{"compound": "Ni(CH₂CHCH₂)₂ adsorbate on the silicon-terminated (111) face of NiSi₂ already covered by 15.6 additional silicon atoms per square nanometer", "system": "1.15 nm² cell", "method": "rev-vdW-DF2", "shortest bond from adsorbate Ni to surface Si [Å]": 2.25, "shortest bond from adsorbate C to surface Si [Å]": 1.93, "longest Ni-C bond length within the adsorbate [Å]": 2.22, "longest C-C bond length within the adsorbate [Å]": 1.51}